Calculated properties

Crystal  Case  Method  Remark  Relaxation volume ΔV_rel [Å^3]  Slope of the defect formation energy versus biaxial strain in the (111) plane (tensile positive) [meV/%]  Rate of change of the formation energy with uniaxial-stress tensile strain along [100], lowest value over orientations [meV/%]  Strain sensitivity of the defect formation energy under [100] uniaxial tensile stress, signed maximum over orientations [meV/%]
Au (gold)  point defect S_Au  RPBE  the same calculation in PBEsol missed its lab check  3.3  -14  -2  -1